Calculated properties

Q: What does ωB97M-V//ωB97X-D3(BJ) give for the gas-phase ion-pair formation e⁻ + SnCl4(PMe3) → SnCl3(PMe3)⁺ + Cl⁻ + e⁻ (remark: not checked against measurements)?
A: The 0 K thermochemical limit for the reaction is 6.05 eV.